{"formula": "aniline adsorbed on Ge(100)-(2×1), with one H on each dimer atom", "case": "coverage 0.78 per nm², intact", "xc": "r²SCAN+rVV10", "q_ads (Bader, net) [e]": 0.00, "vacuum-level change caused by the adsorbate [eV]": -0.02}
{"formula": "CH₂C(N)NH₂ on Ni/Si-terminated NiSi(111)", "xc": "rev-vdW-DF2", "total net Bader charge summed over the adsorbate atoms [e]": -1.30, "adsorption-induced work function shift Δφ for a surface area of 1.16 nm² per adsorbate [eV]": -0.78, "highest unscaled harmonic adsorbate frequency ω_max [cm-1]": 3579}
{"formula": "ClF₃ on the bare (111) surface of bixbyite In₂O₃", "case": "intact molecule, surface coverage 0.56 nm^-2", "xc": "r²SCAN+rVV10", "remark": "partly dissociated, with a bond stretched by over 18%; at best metastable, as a reacted form is lower in r2SCAN+rVV10", "q_ads (Bader, net) [e]": -0.42, "vacuum-level change caused by the adsorbate [eV]": 0.54}
{"formula": "MoCp2Cl adsorbed on Mo(110)", "xc": "rev-vdW-DF2", "remark": "some starts fell apart, so it may be short-lived", "total net Bader charge summed over the adsorbate atoms [e]": -2.60, "adsorption-induced work function shift Δφ for a surface area of 1.75 nm² per adsorbate [eV]": -0.89, "highest unscaled harmonic adsorbate frequency ω_max [cm-1]": 3070}
{"formula": "CdMe2 adsorbed on α-cristobalite SiO2(101) with 4.9 single silanols per nm²", "case": "intact molecule, surface coverage 0.61 nm^-2", "xc": "r²SCAN+rVV10", "q_ads (Bader, net) [e]": 0.03, "vacuum-level change caused by the adsorbate [eV]": -0.10}
{"formula": "H₂S on hydroxylated β-Ga₂O₃(010) (5.8 terminal and 5.8 bridging OH per nm²)", "case": "intact molecule, surface coverage 0.73 nm^-2", "xc": "r²SCAN+rVV10", "q_ads (Bader, net) [e]": 0.08, "vacuum-level change caused by the adsorbate [eV]": -0.09}
{"formula": "cyclo[CH2CH2CH2CHCHCH] adsorbed on Ir(211)", "xc": "rev-vdW-DF2", "total net Bader charge summed over the adsorbate atoms [e]": -0.04, "adsorption-induced work function shift Δφ for a surface area of 1.09 nm² per adsorbate [eV]": -0.89, "highest unscaled harmonic adsorbate frequency ω_max [cm-1]": 3063}
{"formula": "OH on clean In₀.₅Ga₀.₅As(110)", "case": "intact molecule, surface coverage 0.69 nm^-2", "xc": "r²SCAN+rVV10", "remark": "the alloy is an ordered stand-in", "q_ads (Bader, net) [e]": -0.65, "vacuum-level change caused by the adsorbate [eV]": 0.26, "magnitude of the net Hirshfeld spin moment on the adsorbate [μB]": 0.00}
{"formula": "CHC on Co/Si-terminated CoSi(100) with 9.4 preadsorbed SiCl per nm²", "case": "simulation cell of 1.17 nm² in the surface plane", "xc": "rev-vdW-DF2", "remark": "the layer rearranges into a higher form than its reference, and a lower one may exist", "total net Bader charge summed over the adsorbate atoms [e]": -1.54, "work function change upon adsorption, ΔΦ [eV]": 0.35, "highest unscaled harmonic adsorbate frequency ω_max [cm-1]": 2949}
{"formula": "CH₃CH₂CH₂CH/CoSi₂(111) (Si-terminated)", "xc": "rev-vdW-DF2", "total net Bader charge summed over the adsorbate atoms [e]": -0.80, "adsorption-induced work function shift Δφ for a surface area of 1.12 nm² per adsorbate [eV]": -0.36, "highest unscaled harmonic adsorbate frequency ω_max [cm-1]": 3010}
{"formula": "BC on Al/Rh-terminated RhAl(110)", "xc": "rev-vdW-DF2", "total net Bader charge summed over the adsorbate atoms [e]": -1.43, "adsorption-induced work function shift Δφ for a surface area of 1.01 nm² per adsorbate [eV]": 0.14, "highest unscaled harmonic adsorbate frequency ω_max [cm-1]": 1274}
{"formula": "SiHN(C(CH₃)(NCH₃))(CH₃) surface species on copper (111)", "xc": "rev-vdW-DF2", "total net Bader charge summed over the adsorbate atoms [e]": 0.08, "adsorption-induced work function shift Δφ for a surface area of 0.9 nm² per adsorbate [eV]": -1.44, "highest unscaled harmonic adsorbate frequency ω_max [cm-1]": 3073}
{"formula": "Ti(CH3C(CH3)O) adsorbed on Al-terminated γ-TiAl(110)", "xc": "rev-vdW-DF2", "total net Bader charge summed over the adsorbate atoms [e]": -0.55, "adsorption-induced work function shift Δφ for a surface area of 1.37 nm² per adsorbate [eV]": -0.44, "highest unscaled harmonic adsorbate frequency ω_max [cm-1]": 3020}
{"formula": "AlFI on Al/Ni-terminated NiAl(110)", "xc": "rev-vdW-DF2", "total net Bader charge summed over the adsorbate atoms [e]": 0.16, "adsorption-induced work function shift Δφ for a surface area of 0.94 nm² per adsorbate [eV]": 0.27, "highest unscaled harmonic adsorbate frequency ω_max [cm-1]": 536}
{"formula": "atomic Cl adsorbed on GaN(0001), with OH on three in four of the top Ga atoms and H2O on the rest", "case": "coverage 0.95 per nm²", "xc": "r²SCAN+rVV10", "remark": "the slab has an unscreened polarization field; the surface is metastable, as it has a lower form", "q_ads (Bader, net) [e]": -0.30, "vacuum-level change caused by the adsorbate [eV]": 0.44, "magnitude of the net Hirshfeld spin moment on the adsorbate [μB]": 0.59}
{"formula": "BCl₃ on amorphous HfO₂ with fluorine at 6.7 per nm²", "case": "intact molecule, surface coverage 0.84 nm^-2", "xc": "r²SCAN+rVV10", "remark": "one small patch, and a learned potential made the glass; the surface is metastable, as it has a lower form", "q_ads (Bader, net) [e]": 0.06, "vacuum-level change caused by the adsorbate [eV]": 0.45}
{"formula": "Si(CH3)3 adsorbed on Pt(111)", "xc": "rev-vdW-DF2", "total net Bader charge summed over the adsorbate atoms [e]": 0.61, "adsorption-induced work function shift Δφ for a surface area of 1.29 nm² per adsorbate [eV]": -0.55, "highest unscaled harmonic adsorbate frequency ω_max [cm-1]": 2995}
{"formula": "HfCp2Me2 adsorbed on amorphous Si3N4 with 4.3 NH2 and 4.3 NH per nm²", "case": "intact molecule, surface coverage 0.86 nm^-2", "xc": "r²SCAN+rVV10", "remark": "one small patch, and a learned potential made the glass; the surface is metastable, as it has a lower form", "q_ads (Bader, net) [e]": 0.00, "vacuum-level change caused by the adsorbate [eV]": 0.29}
{"formula": "H₂O₂ on clean RuAl(110)", "case": "intact molecule, surface coverage 1.00 nm^-2", "xc": "r²SCAN+rVV10", "remark": "at best metastable, as a reacted form is lower in r2SCAN+rVV10", "q_ads (Bader, net) [e]": -0.06, "adsorption-induced work function change [eV]": -0.01}
{"formula": "Ti(NH2)Cl3 adsorbed on N/Ti-terminated TiN(100)", "xc": "rev-vdW-DF2", "total net Bader charge summed over the adsorbate atoms [e]": -0.80, "adsorption-induced work function shift Δφ for a surface area of 1.07 nm² per adsorbate [eV]": 0.81, "highest unscaled harmonic adsorbate frequency ω_max [cm-1]": 3455}
{"formula": "CH3CNHCH2 adsorbed on Ni-terminated δ-Ni2Si(100) (axes b < a < c)", "xc": "rev-vdW-DF2", "total net Bader charge summed over the adsorbate atoms [e]": -0.14, "adsorption-induced work function shift Δφ for a surface area of 1.05 nm² per adsorbate [eV]": -0.93, "highest unscaled harmonic adsorbate frequency ω_max [cm-1]": 3324}
{"formula": "atomic C adsorbed on Rh(111) precovered with 6.0 CO per nm²", "case": "1.01 nm² cell", "xc": "rev-vdW-DF2", "total net Bader charge summed over the adsorbate atoms [e]": -0.34, "work function change upon adsorption, ΔΦ [eV]": 0.01, "highest unscaled harmonic adsorbate frequency ω_max [cm-1]": 575}
{"formula": "CHCHC(C(C)(CH))CHCHC adsorbed on Ru(10-11)", "xc": "rev-vdW-DF2", "total net Bader charge summed over the adsorbate atoms [e]": -1.95, "adsorption-induced work function shift Δφ for a surface area of 0.93 nm² per adsorbate [eV]": -0.88, "highest unscaled harmonic adsorbate frequency ω_max [cm-1]": 3069}
{"formula": "Al(CH3O)I adsorbed on Al-terminated Al3Ta(110)", "xc": "rev-vdW-DF2", "total net Bader charge summed over the adsorbate atoms [e]": -0.40, "adsorption-induced work function shift Δφ for a surface area of 1.4 nm² per adsorbate [eV]": -0.12, "highest unscaled harmonic adsorbate frequency ω_max [cm-1]": 3030}
{"formula": "Pt(cyclo[CCHCHCHCH]) adsorbed on Si-terminated PtSi(011) (axes b < a < c)", "xc": "rev-vdW-DF2", "total net Bader charge summed over the adsorbate atoms [e]": -1.71, "adsorption-induced work function shift Δφ for a surface area of 1.58 nm² per adsorbate [eV]": -0.44, "highest unscaled harmonic adsorbate frequency ω_max [cm-1]": 3112}
{"formula": "AlCl₃ on the bare (111) surface of bixbyite Y₂O₃", "case": "intact molecule, surface coverage 0.52 nm^-2", "xc": "r²SCAN+rVV10", "remark": "at best metastable, as a reacted form is lower in r2SCAN+rVV10", "q_ads (Bader, net) [e]": -0.03, "vacuum-level change caused by the adsorbate [eV]": 0.64}
{"formula": "adsorbed Sc(CH₃NC(CH₃)NCH₂) on Al₃Sc(111) with mixed Al/Sc termination", "xc": "rev-vdW-DF2", "total net Bader charge summed over the adsorbate atoms [e]": 0.05, "adsorption-induced work function shift Δφ for a surface area of 1.16 nm² per adsorbate [eV]": -1.28, "highest unscaled harmonic adsorbate frequency ω_max [cm-1]": 3051}
{"formula": "SiMe3(OMe) adsorbed on Si(100)-(2×1), with one OH and one H on each dimer, and every OH on the same side of the row", "case": "coverage 0.85 per nm², intact", "xc": "r²SCAN+rVV10", "q_ads (Bader, net) [e]": 0.05, "vacuum-level change caused by the adsorbate [eV]": -0.69}
{"formula": "HBr adsorbed on bare W(110)", "case": "coverage 0.88 per nm², intact", "xc": "r²SCAN+rVV10", "remark": "at best metastable, as a reacted form is lower in r2SCAN+rVV10", "q_ads (Bader, net) [e]": -0.06, "adsorption-induced work function change [eV]": -0.57}
{"formula": "O₃ bound to hydroxylated α-Al₂O₃(0001), areal density of bridging OH 15.3/nm²", "case": "intact molecule, surface coverage 0.73 nm^-2", "xc": "r²SCAN+rVV10", "remark": "the gap nearly closes, so it's sensitive to the cell and method", "q_ads (Bader, net) [e]": -0.13, "vacuum-level change caused by the adsorbate [eV]": 0.12}
{"formula": "star-C4 adsorbed on Si-terminated tetragonal MoSi2(112)", "case": "star-C4: three bare carbon atoms around a fourth", "xc": "rev-vdW-DF2", "remark": "the surface itself rearranges", "total net Bader charge summed over the adsorbate atoms [e]": -4.43, "adsorption-induced work function shift Δφ for a surface area of 1.24 nm² per adsorbate [eV]": 0.05, "highest unscaled harmonic adsorbate frequency ω_max [cm-1]": 1248}
{"formula": "Mo(NH)Br adsorbed on Mo/N-terminated β-Mo2N(001)", "xc": "rev-vdW-DF2", "total net Bader charge summed over the adsorbate atoms [e]": -0.63, "adsorption-induced work function shift Δφ for a surface area of 1.08 nm² per adsorbate [eV]": -0.18, "highest unscaled harmonic adsorbate frequency ω_max [cm-1]": 3410}